DFT results

PBEsol0 predicts that MgHg3SSe2Te [#8] (-1.2% biaxial strain in the (100) plane) has a calculated direct gap E_g,dir of 1.346 eV.
DFT (PBEsol) gives BaCuAl2 [#166] an average volume per atom of 23.9 Å³ per atom.